* reduced-density amorphous InGaZnO4 (ρ = 4.75 g cm⁻³), O atom (bonded to 2 In and 1 Ga; 3.71 Å from the defect) at interstitial H (charge -1; as a hydroxyl; nearest metals Ga at 2.4 Å, Zn at 2.7 Å, In at 2.7 Å, In at 2.9 Å and Ga at 2.9 Å): LAK on r2SCAN geometries (remark: such values missed their lab check; a learned potential made the glass; it may ionize in a larger cell; metals trap two of the electrons, and in HSE06 such forms are almost never as stable as charge +1) nuclear quadrupole coupling constant C_Q of ¹⁷O 4.13 MHz
* gas-phase reaction e + FeOCl2 → FeOCl + Cl⁺ + 2e: r2SCAN-D4//ωB97X-D3(BJ) (remark: not checked against measurements; the double hybrid and the other functionals disagree; a ground state's spin is unsure) thermochemical threshold at 0 K 15.93 eV
* freestanding ZrO2 membrane with (110) faces and 6 cation layers, derived from the tetragonal P42/nmc polymorph, Miller indices referred to a 3.6 × 3.6 × 5.2 Å cell, 1 NH3 adsorbed per 26 Å² surface cell on each side: one-shot HSE06 on r2SCAN+rVV10 orbitals and geometries (remark: this method missed its lab check; it may have no barrier to the lower form; sensitive to the arrangement of H; only metastable; the k-mesh can miss a band edge) bulk-referenced ionization potential on the side with the higher vacuum level 7.44 eV, depth of the bulk valence band maximum below the lower of the two surface vacuum levels 7.39 eV
* adsorbed CH2C on NiSi(111) (mixed Ni/Si termination, 13.0 Si/nm² preadsorbed), slab area 1.16 × 10⁻¹⁴ cm² per cell: r2SCAN+rVV10//rev-vdW-DF2 (remark: the same calculation in rev-vdW-DF2 missed its lab check on clean surfaces) formation energy w.r.t. CH4(g) + H2(g) 2.45 eV, coverage-induced change in adsorption energy from the clean surface (positive if weaker) 0.51 eV
* reaction Rh(EtCp)(CO)2(g) + 37/4 O2(g) → Rh(s) + 7 CO2(g) + 2 CO(g) + 9/2 H2O(g): RPBE//rev-vdW-DF2 (remark: this method missed its lab check, putting depositions too far uphill) ΔEel for the reaction -36.18 eV, Gibbs reaction energy at 200 °C, all gases at 1 bar each -38.03 eV, Gibbs reaction energy at 300 °C, all gases at 1 bar each -38.44 eV, Gibbs reaction energy at 400 °C, all gases at 1 bar each -38.85 eV
* amorphous oxide with a metal composition of In:Ga:Zn = 1:1:2, H on metal at an O vacancy holding two H (charge 0): HSE06 on r2SCAN geometries (remark: such values missed their lab check, which had only other elements; a learned potential made the glass; some sites include a lasting rearrangement of the glass) average absolute value of C_Q(²H) across 10 sites 0.069 MHz, lowest absolute value of C_Q(²H) across 10 sites 0.052 MHz, largest absolute ²H quadrupole coupling constant C_Q among 10 sites 0.089 MHz, SD (1σ) of abs(C_Q) for ²H over 10 sites 0.012 MHz
* amorphous gallium zinc oxide with an atomic Ga:Zn ratio of 5:1, O atom (bonded to 3 Ga; 3.53 Å from the defect) at interstitial H (charge -1; as a hydroxyl; nearest metals Zn at 2.4 Å, Ga at 2.4 Å, Ga at 2.9 Å, Ga at 3.1 Å and Ga at 3.6 Å): r2SCAN (remark: such values missed their lab check; a learned potential made the glass; metals trap two of the electrons, and in HSE06 such forms are almost never as stable as charge +1; includes a lasting rearrangement of the glass) nuclear quadrupole coupling constant C_Q of ¹⁷O 5.59 MHz, quadrupolar asymmetry parameter ηQ 0.59
* bare (0001) surface of α-Al2O3, C atom (bonded to 3 H and O) of intact adsorbed MeOH, adsorption density 0.73 nm⁻²: r2SCAN+rVV10 bond distance R(C–H) 1.09 Å, bond distance R(C–O) 1.46 Å, height z (z = 0 at the top heavy atom of the adsorbate-free surface) 2.8 Å
* a shorted capacitor of wurtzite AlN (0001) between Rh(111) electrodes, 8 cation planes thick, fcc Rh strained to fit the film, abrupt single-domain model: PBEsol on r2SCAN+rVV10 geometries (remark: the same calculation in HSE06 missed its lab check) electron Schottky barrier height with polarization pointing away from the interface 2.85 eV, φBn at the interface where P points from the film into the electrode 2.80 eV, hole barrier height for polarization directed away from the interface 1.37 eV, depth of the valence-band maximum below the electrode Fermi level (P toward the interface) 1.42 eV
* TiO2 (amorphous), one Ar atom: rev-vdW-DF2 on r2SCAN+rVV10 geometries (remark: not checked against measurements; a learned potential made the glass) E_sol (most stable site, vs. free gas, < 0 if bound, median of 5 cells) 1.21 eV
* cyclo-[CH2CHCHCHCHCH] on Al-terminated Al3Ti(110): optB88-vdW//rev-vdW-DF2 (remark: the same calculation in rev-vdW-DF2 missed its lab check) formation energy w.r.t. CH4(g) + H2(g) 5.93 eV
* freestanding (011)-oriented HfO2 thin film 8 cation layers thick, cut from the ferroelectric orthorhombic Pca2_1 phase, polar along c, 1 N_O (positive face) and 1 F_O (negative face) per 37 Å² surface cell: r2SCAN+rVV10 (remark: not checked against measurements) cation sublattice layer spacing L7–L8 (L1 at the positive face of the polarization P) 1.604 Å
* intermetallic PtAl2 [Fm-3m], 0.2 at.% Pt-rich: PBEsol + dilute-defect thermodynamics (remark: the same calculation in r2SCAN missed its lab check on diffusion in compounds) sum of effective vacancy formation energy and migration energy for diffusion via Al vacancies at 300 °C 2.96 eV, effective diffusion activation energy at 300 °C, divacancy mechanism, including formation and migration terms 4.56 eV, Arrhenius activation energy of diffusion by Al interstitials at 300 °C, including defect formation and migration 1.82 eV, Arrhenius activation energy of diffusion by Pt interstitials at 300 °C, including defect formation and migration 2.52 eV
* HfF4(100), reaction Hf(CH3)* + 3 F* → Hf vacancy + HfF3(CH3)(g) at a top Hf atom (originally bonded to 6 F), 1.52 nm² cell: ωB97M-V//r2SCAN+rVV10 (remark: not checked against measurements) E_des of the etch product 3.63 eV
* gaseous SnF2⁻, doublet, anion of: tin difluoride: ωB97X-D3(BJ) center–ligand internuclear distance R(Sn–F) 2.020 Å, θ(F–Sn–F) 95 degrees
* gas-phase silylation Ti(N(CH3)2)3Cp + SiH4 → Ti(N(CH3)2)3(SiH3) + CpH: ωB97M-V//ωB97X-D3(BJ) (remark: not checked against measurements) enthalpy change of the reaction at 298 K 134.8 kJ/mol, Gibbs free energy of reaction at 100 °C and 1 bar 117.0 kJ/mol, Gibbs free energy of reaction at 200 °C and 1 bar 112.5 kJ/mol, Gibbs free energy of reaction at 300 °C and 1 bar 108.1 kJ/mol, Gibbs free energy of reaction at 400 °C and 1 bar 103.7 kJ/mol
* Cu [Fm-3m], P-P pair (P on Cu's site), 108-site supercell: r2SCAN (remark: not checked against measurements; the two sharing one site, which wasn't tried, may be lower; only an order of magnitude, with no vibrational entropy) log₁₀ K_pair at 100 °C (dilute-limit equilibrium ratio of pair concentration to the product of isolated-solute concentrations, all per host atom) 0.8, log₁₀ K_pair at 400 °C (dilute-limit equilibrium ratio of pair concentration to the product of isolated-solute concentrations, all per host atom) 0.7
* gallium arsenide (GaAs), (Al(Ga)–V(Ga)) defect complex, in the lowest-energy configuration along its migration path: PBEsol (remark: a rival form or path lies close; the same calculation in r2SCAN missed its lab check) lowest principal value of the elastic dipole tensor for q = -3, EF = E_VBM (positive = expansive) -8.1 eV, intermediate principal double-force moment of the defect (elastic dipole, positive = expansive), charge -3, Fermi level at the top of the valence band -7.9 eV, highest principal component of the elastic dipole tensor, P_max (charge state -3, Fermi level at the valence band maximum, positive for expansion of the host) -7.8 eV
* solid Ru(C5Me5)(C6H9O) (C6H9O has SMILES C=C(C)C=C(C)[O-]), molecular solid, space group P212121, 4 formula units in the primitive cell: r2SCAN+rVV10//rev-vdW-DF2 (remark: the same calculation in rev-vdW-DF2 missed its lab check on differences between like compounds) magnitude of the static lattice energy (vibrations neglected) 120.7 kJ/mol, latent heat of sublimation at 298 K, estimated by subtracting 2RT from the static energy 115.7 kJ/mol
* layered hexagonal (held flat) Al0.67Sc0.33N with Ti on 6.25% of the cation sites and compensating vacancies on 2.08% of the cation sites, stress-free, one quasi-random Al28Sc16Ti3N48 cell: r2SCAN (remark: not checked against measurements) unit-cell parameter a 3.451 Å, lattice constant c 4.295 Å
* rutile SnO2 [P42/mnm], Au on Sn's site, charge +1, no free-carrier scattering, 1e20 defects/cm³, averaged over directions: PBEsol (partly with r2SCAN force constants) + T-matrix and Boltzmann transport (remark: the same calculation in r2SCAN missed its lab check on dopants that give free carriers; the defect's scattering is probably a little low) lattice thermal conductivity (LTC) at T = 200 K 49.2 W/(m·K), lattice thermal conductivity (LTC) at T = 400 K 23.7 W/(m·K), lattice thermal conductivity (LTC) at T = 600 K 15.5 W/(m·K)
* gaseous Ta(NEt)I3, name: (ethylimido)triiodotantalum: binary-encounter-Bethe (BEB) theory on Hartree-Fock orbitals with an ωB97M-V threshold (remark: not checked against measurements; Hartree-Fock's electronic state may differ from DFT's) electron-impact ionisation rate coefficient for Maxwellian electrons at kT = 2 eV 1.1e-15 m³/s, electron-impact ionisation rate coefficient for Maxwellian electrons at kT = 3 eV 8.1e-15 m³/s, electron-impact ionisation rate coefficient for Maxwellian electrons at kT = 5 eV 4.7e-14 m³/s, electron-impact ionisation rate coefficient for Maxwellian electrons at kT = 10 eV 2.2e-13 m³/s
* gas-phase dissociative ionization e⁻ + SbH(NHMe)2 → SbH(NHMe) + NHMe⁺ (rearranged) + 2 e⁻: ωB97M-V//ωB97X-D3(BJ) (remark: not checked against measurements) thermochemical threshold at 0 K 8.37 eV
* WF2* dissociation to WF* + F* at the (110) surface of tungsten: harmonic transition-state theory on rev-vdW-DF2 (remark: this method missed its lab check on barriers) log10 kf(200 °C) in s⁻¹ 5.8, log10 kf(300 °C) in s⁻¹ 7.2, log10 kf(400 °C) in s⁻¹ 8.1, log10 of the site-normalized backward rate constant in s⁻¹ at unit coverages, 300 °C 8.3